Q: What does MGGAC give for K2CdGeSe4 (space group I-42m)?
A: The conduction-band effective mass is 0.51 mₑ.

Task: estimate the r2SCAN result for MgCdZn$_4$O$_6$ (space group Pmm2, No. 25).
Answer: conduction-band effective mass 0.22 mₑ